First-principles data

At the PBEsol level, Hf1 S4 Zr1 in I4_1/a shows a calculated density of 5.496 g/cc, an average nearest-neighbor distance ⟨dNN⟩ of 2.488 Å, a cell length a of 6.161 Å, a lattice parameter c of 12.67 Å and a minimum distance from Zr to any other atom of 2.593 Å. According to LDA, NbRu2Al in P4/mmm (+4.5% shear strain between [110] and [001]) has a calculated VBM–CBM gap of 0.00 eV. At the PBE+U level, AgCrS2 in R3m (-2% uniaxial strain along [0001]) shows a net spin moment of 0.75 μB/atom. According to LDA, silver(II) oxide in P4_2/mmc (-0.75% biaxial strain in the (001) plane) has an average DOS within approximately ±0.2 eV of the Fermi level of 0.455 states/eV per atom, a mean magnitude of the group velocity on the Fermi surface of 3.533 10⁵ m/s, a strain energy of 0.582 meV per atom and an avg. in-plane stress (+ = tension) of -0.786 GPa.